Calculated properties

r2SCAN50 gives an arsenic-for-phosphorus substitution (AsP) in K4BeP2 (space group R-3m) (1 out of 14) a calculated widest DOS gap near the Fermi level EF of 3.853 eV and a calculated energy gap between occupied and unoccupied states of 3.853 eV.
PBEsol gives a neutral fluorine vacancy (VF) (site 3 of 3) in Mn3ZnF8 (space group C222) (36-atom cell, chemical potentials of the pure elements) (remark: not the ground state) a formation enthalpy of 4.8 eV.
BEEF-vdW predicts that a (100) slab of HfCoSi3 (space group Cmmm) (7.6 Å thick layer) has a vacuum work function of 4.8 eV.
Experimentally, undoped ZnTe (sphalerite, F-43m) has a band gap of 2.25 eV (at Γ). HSE06 predicts that a titanium-for-zinc substitution (TiZn) in ZnTe (1 out of 16) has a calculated widest DOS gap near the Fermi level EF of 1.890 eV, a calculated energy gap between occupied and unoccupied states of 1.890 eV, a total spin moment per cell of 2 μ_B and a maximum local spin moment of 1.677 μ_B.
optB88-vdW gives Hf2Ti2N3 (space group C2/m) (remark: doubtful: it includes the strain energy of another functional's geometry) a ΔEf of -1.9 eV atom⁻¹.
PBEsol predicts that a silver-for-gold substitution (AgAu) in PdAu (space group R-3m) (1 out of 16) has a near-Fermi-level density of states (DOS, window half-width ≈ 0.4 eV) of 0.763 states/eV per atom.
r2SCAN gives Cd substituting for Cu in CaCuO2 (space group P4/mmm) (12.5% Cd) an a-axis lattice constant of 3.888 Å, a cell parameter along the c axis of 3.157 Å, an average bond length at the dopant site (4 nearest neighbors) of 2.096 Å and an atomic volume change ΔΩ/Ω0 of 2.629 %.
r2SCAN+rVV10 gives Ge2ZnO2Br2 (space group P-1) an a-axis lattice constant of 3.534 Å, a b-axis lattice constant of 6.087 Å, a cell parameter along the c axis of 6.798 Å, a ρ of 5.097 g/cm3, an average nearest-neighbor distance ⟨dNN⟩ of 2.154 Å and an avg. distance from Br to its 2 NNs of 2.598 Å.